Calculated properties

## theta-Al2O3 (C2/m), Ga on Al's site next to a vacancy of Al, charge -2, spin 1/2, on the Al site with 4 O at a mean 1.77 Å and the Al site with 4 O at a mean 1.77 Å, about C1 symmetry, nucleus: Al with 6 O at 1.84 to 1.97 Å, part of the defect, 3.54 Å from the atom with the most spin
r2SCAN on HSE06 geometries results
remark: the isotropic part lacks core polarization
²⁷Al isotropic hyperfine coupling constant: -0.76 MHz
²⁷Al dipolar hyperfine coupling b (A∥ = a_iso + 2b): 0.43 MHz

## gaseous Fe(C2Me2)(CO)3, name: (2-butyne)tricarbonyliron
G0W0@ωB97X-D3(BJ)//ωB97X-D3(BJ) results
remark: not checked against measurements
binding energy of occupied level 19, counted from the highest, with levels of like energy grouped: 25.0 eV
binding energy of occupied level 20, counted from the highest, with levels of like energy grouped: 34.5 eV

## thermal ALD of Mo on Mo(321) from Mo(PhEt)2, then N2H4, doses: 10 Pa for 2 s then 100 Pa for 10 s, with 5 s purges, PhEt: ethylbenzene
a mean-field microkinetic model on optB88-vdW//rev-vdW-DF2 (worse than guessing on published processes) results
remark: this model missed its lab check; every site acts as a step edge in the model; the precursor already loosens a ligand as it lands; the model has no sink for the precursor's carbon, so any that stays limits growth; saturation is unsure, as dense layers rebuild the surface; no growth of Mo, with solid MoC favoured; that may be false, as this functional puts deposition too far uphill; not yet steady
net Mo GPC at 300 °C: 0.0087 atoms/nm²

## InGaZnO4 (amorphous), O atom (neighbours Ga at 1.85 Å (which has 3 O), Ga at 1.86 Å (6 O), Zn at 1.99 Å (4 O); 3.16 Å from the defect) at an O vacancy holding one H (charge -1; as H on metal; the missing O was bonded to 2 Ga and 1 Zn; nearest metals Ga at 1.5 Å, Ga at 1.5 Å, Zn at 2.0 Å, Zn at 3.8 Å and In at 3.8 Å)
LAK on r2SCAN geometries results
remark: such values missed their lab check; a learned potential made the glass; metals trap two of the electrons, and in HSE06 such forms are almost never as stable as charge +1
nuclear quadrupole coupling constant C_Q of ¹⁷O: 2.90 MHz
ηQ: 0.81

## monoclinic ZrO2 (No. 14), F_{O}–Hf_{Zr} center, charge 0, spin 1/2, on the O site with 3 Zr at a mean 2.09 Å, about C1 symmetry, nucleus: F with 1 Hf at 2.12 Å and 2 Zr at 2.23 to 2.29 Å, part of the defect, 2.23 Å from the atom with the most spin
PBEsol on HSE06 geometries results
remark: in a test radical the isotropic part was over 25% off the all-electron value
¹⁹F isotropic hyperfine interaction A_iso: 9.69 MHz
axial component b of the fluorine-19 hyperfine interaction (A∥ = a_iso + 2b): 16.7 MHz

## reaction SiH2C(CH3)(NCH3)2* → Me-amd* + SiH2* on Ni/Si-terminated NiSi(010) (axes b < a < c), Me-amd: N,N'-dimethylacetamidinate
r2SCAN+rVV10//rev-vdW-DF2 results
remark: not checked against measurements
ΔE_rxn (species adsorbed separately): -1.06 eV

## initially bare m-WO3(001) at an oxygen replacement density of 5.5 nm⁻², with 2 F taking the place of each O, reaction O(surface) + F2(g) → 2 F(surface) + 1/2 O2(g), 1.08 nm² slab cell
HSE06//r2SCAN+rVV10 results
remark: not checked against measurements; a rebuilt layer, which a real surface needn't reach
mean ΔE_rxn from zero up to this coverage: -3.61 eV

## IrO2(ads) → IrO(ads) + O(ads) on the Ir(100) surface
harmonic transition-state theory on r2SCAN+rVV10//rev-vdW-DF2 results
remark: the same calculation in rev-vdW-DF2 missed its lab check on barriers
base-10 logarithm of the forward reaction rate constant in s⁻¹ at 200 °C: 8.8
base-10 logarithm of the forward reaction rate constant in s⁻¹ at 300 °C: 9.6
base-10 logarithm of the forward reaction rate constant in s⁻¹ at 400 °C: 10.1
log10 kb (s⁻¹ per site, unit coverages) at 300 °C: 2.3

## adsorbate-free InAs(110), reaction NH3 → NH2* + H* (dissociative adsorption), in-plane supercell area 1.57 nm²
transition-state theory on HSE06-D3(BJ)//r2SCAN+rVV10 results
remark: r2SCAN+rVV10 missed its lab check on barriers
common logarithm of the barrier-crossing frequency per free site, in s⁻¹, from the gas at 1 Torr and 300 °C: -5.6
common logarithm of the barrier-crossing frequency per free site, in s⁻¹, from the gas at 1 Torr and 400 °C: -4.3
log10(k/s⁻¹) from the adsorbed state at 100 °C: -14.1
log10(k/s⁻¹) from the adsorbed state at 200 °C: -8.4
log10(k/s⁻¹) from the adsorbed state at 300 °C: -4.6
log10(k/s⁻¹) from the adsorbed state at 400 °C: -1.9

## reaction NiCl* → Ni* + Cl* on Ni-terminated δ-Ni2Si(100) (axes b < a < c) precovered with 15.3 Si per nm², slab cell with a surface area of 1.05 nm²
harmonic transition-state theory on RPBE//rev-vdW-DF2 results
remark: a bond is so stretched that an adsorbate may be little more than its pieces; the barrier may be far too high, as the path may not begin at the reactant's lowest pose
base-10 logarithm of the forward reaction rate constant in s⁻¹ at 200 °C: 7.0
base-10 logarithm of the forward reaction rate constant in s⁻¹ at 300 °C: 7.9
base-10 logarithm of the forward reaction rate constant in s⁻¹ at 400 °C: 8.6

## indium zinc oxide (amorphous, 1 In per 2 Zn), O atom (bonded to 2 In and 2 Zn at 1.98 to 2.22 Å) (the higher in coupling of 2 such), sample 7, generated by quenching, no defect introduced
LAK on r2SCAN geometries results
remark: such values missed their lab check; a learned potential made the glass
nuclear quadrupole coupling constant C_Q of ¹⁷O: 2.56 MHz

## amorphous SiO2 with 1.4 free OH per nm², etch step (*O)3Si(OH) + HCl(g) → (*O)3SiCl + H2O(g) (HCl replacing OH), at the Si that starts bonded to O at 1.62, O at 1.64, O at 1.64 and O at 1.66 Å, whose 1.62 Å bond breaks, 1.45 nm² cell
transition-state theory on HSE06-D3(BJ)//r2SCAN+rVV10 results
remark: r2SCAN+rVV10 missed its lab check on barriers; one patch of a glass that a learned potential made; one site of one small amorphous model; other bonds change too; the surface is metastable, as it has a lower form
log10(k/s⁻¹) for barrier crossing from the adsorbed state at 25 °C: -10.3
log10(k/s⁻¹) for barrier crossing from the adsorbed state at 250 °C: -0.8
log10(k/s⁻¹) for barrier crossing from the adsorbed state at 600 °C: 4.3

## splitting of the silicon model compound SiF3-Si(OH)3 at the Si-Si bond by the F⁻ anion in water, explicit solvation by 3 further H2O, 1 mol dm⁻³ etchant, by an associative mechanism
B3LYP-D4/C-PCM results
remark: this method missed its lab check
free-energy increase ΔG at 25 °C between the two states identified by ωB97M-V as setting the barrier: 107.8 kJ/mol

## antipolar Pbca phase of HfO2 with La and V substituted on 9.38% and 9.38% of the cation sites, respectively, fully relaxed, single Hf26La3V3O64 SQS
LDA results
remark: not checked against measurements; the polar phase is strongly distorted
E − E_Pca2_1: 12.3 meV per formula unit

## Pt2Si (I4/mmm), free-standing 0.7 nm thick (001) film, 5 atomic layers, both faces Si-terminated, 300 K, current along [010]
PBEsol + non-self-consistent spin-orbit coupling on rescaled r2SCAN geometries results
remark: not checked against measurements
Sharvin conductance per unit width: 5.41 G₀/nm
area-specific ballistic conductance G_bal/A: 0.605 ×10¹⁵ S/m²
Sharvin conductance per unit area relative to the bulk value: 1.26
(σ/τ)/(σ/τ)_bulk at equal constant τ: 0.714

## β-Ga2O3 (No. 12), Al_{Ga}–Hf_{Ga} center, charge +1, on the Ga site with 6 O at 1.94 to 2.07 Å, atom: Hf with 6 O at 2.01 to 2.16 Å, part of the defect
r2SCAN ΔSCF results
remark: such values missed their lab check, which had only other elements; the frozen core may make Hf's shifts 10 to 20% too large
Hf 4f core-level binding energy shift relative to substitutional Hf on the Ga site in charge state +1: 0.03 eV
Hf 4f BE shift due to initial-state effects, relative to the Hf-on-Ga defect at q = +1: 0.02 eV
core-hole screening contribution to the Hf 4f binding-energy shift with respect to substitutional Hf_Ga with charge +1: 0.01 eV